DFT results

grain-boundary diffusion of Cl along the Σ11 (113)[1-10] symmetric tilt boundary of fcc Ir by PBEsol (remark: the same calculation in r2SCAN missed its lab check) => Cl_Ir–V_Ir pair migration barrier along [1-10] 2.36 eV, Cl_Ir–V_Ir pair migration barrier along [33-2] 3.38 eV